First-principles data

## Cu segregant at the Ti-terminated Al(111)/TiN(111) coincidence interface, 1 solute per 0.90 nm², 13:12 surface unit cell match, twist angle 16.1°, TiN strain -1.7% and -1.7%
DFT (r2SCAN) results
remark: not checked against measurements; an idealized interface, with no sites tried inside the TiN; the fracture surfaces are metastable; a lower, rearranged form isn't counted; the conductor would break within itself first
E_seg^FS, solute from a bulk substitutional site in Al to the TiN fracture surface (negative = binding): 0.38 eV

## cadmium impurity at the CSL Σ9 (221)[1-10] symmetric tilt boundary in fcc aluminum, solute coverage of one atom per 0.96 nm²
DFT (r2SCAN) results
remark: not checked against measurements
free-surface segregation energy, ΔE_seg^FS, relative to substitutional solute in bulk Al, for the lowest-energy site on either fracture surface (negative = segregation favored): -0.89 eV